First-principles data

r2SCAN predicts that Ga-for-Ni substitution in amorphous Ni60Nb40 (site-averaged) (remark: this method missed its lab check; a learned potential made the glass; only 2 sites gave a value; sites were chosen for an easy hop of the host's atom) has a vacancy-mechanism activation energy referenced to Ni self-diffusion, ΔEm − Eb with Eb positive for attraction of -0.34 eV. RPBE on r²SCAN geometries gives Sn-for-Ni substitution in amorphous Ni50Ta50 (site-averaged) (remark: the same calculation in r2SCAN missed its lab check; a learned potential made the glass; only 1 site gave a value; sites were chosen for an easy hop of the host's atom) a vacancy-mechanism activation energy referenced to Ni self-diffusion, ΔEm − Eb with Eb positive for attraction of 0.42 eV.